According to DFT (LDA), Li2PdGa (space group No. 216) has a volume of 13 Å³ per atom.
According to DFT-PBEsol, rocksalt YSe (space group No. 225) (+2% equibiaxial strain in (001), other strain components zero) has a density of states within about 0.2 eV of the Fermi level of 0.509 states/eV per atom, a mean Fermi velocity of 8.125 10⁵ m/s, a Drude plasma energy (mean over directions) of 6.305 eV, a Drude plasma energy (in the basal plane) of 6.256 eV, a Drude plasma energy (along c) of 6.403 eV and a resistivity times mean free path, ρλ (mean over directions) of 10.75 10⁻¹⁶ Ω m².
At the DFT (LDA) level, WRu2Al (space group No. 225) (remark: without LO-TO splitting) shows a top optical phonon of 317 cm⁻¹.
According to PET-OMat-S+D3(BJ) (machine-learned potential), GaAl2P2As (space group I-4m2) has a bulk modulus of 81 GPa.
According to DFT-PBEsol, ordered Al0.5Ga0.5N (space group No. 166) has a density of 5.856 g/cm³, a mean distance to the nearest neighbour of 2.054 Å, a lattice constant a of 2.924 Å, a lattice constant c of 14.33 Å and a mean distance from the Al site to its 6 nearest neighbours of 2.040 Å.
According to PET-OMAD-S (machine-learned potential), ordered NaBr0.5Cl0.5 (space group No. 123) has a bulk modulus of 23 GPa.
According to PET-OMat-S (machine-learned potential), Ti (space group No. 191) (under biaxial strain of -0.5% in the (0001) plane) has a lowest optical phonon at the zone centre (negative if imaginary) of 93.30 cm⁻¹.
At the rev-vdW-DF2 level, BN (space group No. 187) (under biaxial strain of -3% in the (0001) plane) shows an energy relative to the unstrained cell of 58.81 meV/atom and a mean in-plane stress, positive in tension of -37.65 GPa.